First-principles data

Task: estimate the PBEsol result for the band of the wag of NH2 bonded to N and Ru (mixed with the N-N stretch of NH2 bonded to N and Ru; skeletal bend at Ru bonded to two N and two O; one mode per cell) at the reacting site after the step O-Ru(EtCp)* + N2H4 → O-Ru(NHNH2)* + EtCpH (earlier: Ru(EtCp)(dmpd) binds at O-H and loses dmpd as Hdmpd; dmpd = 2,4-dimethylpentadienyl) on α-cristobalite SiO2(101) with a single-silanol density of 4.9 nm⁻² (1.6 nm² cell) (remark: such values missed their lab check in r2SCAN+rVV10; the product may have lower forms).
Answer: harmonic wavenumber 1079 cm-1